Computed values

hexagonal Nd3MnBi5 (space group P63/mcm); r²SCAN+rVV10; principal plasma energy ratio ħω_p,mid/ħω_p,max 0.46; flat-surface solar absorptance 44 %; visible light transmittance of a film 200 nm thick 0.00 %; localised surface plasmon Q factor (−ε_1/ε_2) for 555 nm light 0.00; reflectance (555 nm) 54 %; reflectance difference between polarizations at 555 nm 1 points
orthorhombic BaPdGa (space group Pnma); r²SCAN; principal plasma energy ratio ħω_p,mid/ħω_p,max 0.72; flat-surface solar absorptance 40 %; visible light transmittance of a film 10 nm thick 33 %; localised surface plasmon Q factor (−ε_1/ε_2) for 633 nm light 0.37; reflectance (633 nm) 57 %; reflectance difference between polarizations at 633 nm 18 points
D019 Ti3In; r²SCAN; principal plasma energy ratio ħω_p,mid/ħω_p,max 0.67; flat-surface solar absorptance 42 %; visible light transmittance of a film 200 nm thick 0.00 %; localised surface plasmon Q factor (−ε_1/ε_2) for 555 nm light 0.00; reflectance (555 nm) 49 %; reflectance difference between polarizations at 555 nm 2 points
orthorhombic Sc4AsTe3 (space group Cmmm); r²SCAN+rVV10; principal plasma energy ratio ħω_p,mid/ħω_p,max 0.91; flat-surface solar absorptance 60 %; localised surface plasmon Q factor (−ε_1/ε_2) for 800 nm light 0.00; reflectance (800 nm) 34 %; reflectance difference between polarizations at 800 nm 6 points